DFT results

compound & system & functional & remark & Ga 1s binding energy shift without final-state effects, relative to the Ga average in the defect-free film [eV] & Ga 1s binding energy shift in the initial-state approximation, relative to the same atom without the defect [eV] \\
\hline
melt-quenched amorphous InGaZnO$_{4}$ (quench rate 270 K/ps) & Ga atom (bonded to 4 O; 3.62 Å from the defect) at an O vacancy (charge +2; the missing O was bonded to 1 In and 2 Ga; nearest metals Ga at 1.6 Å, Ga at 2.1 Å, In at 2.3 Å, In at 3.3 Å and Zn at 3.6 Å) & DFT-r2SCAN & not checked against measurements; a learned potential made the glass; includes a lasting rearrangement of the glass; without the cell's charged background, about 0.2 eV higher per unit of positive charge; with the core hole its sign may differ & 0.64 & 0.27 \\